Simulation summary

chlorinated monoclinic HfO2(-111), with 2.3 terminal Cl and 6.9 bridging Cl per nm², recoil ejection of O from the surface, kick 50° from the outward normal at a random open azimuth to the O atom, which has 3 O-Hf bonds to the surface and lies 2.20 Å below the highest atom, 1.31 nm² cell at 0 K by DFT (r2SCAN) (remark: on a coarse k-mesh that may miss the band edges) → computed slab Eg before the momentum kick 3.66 eV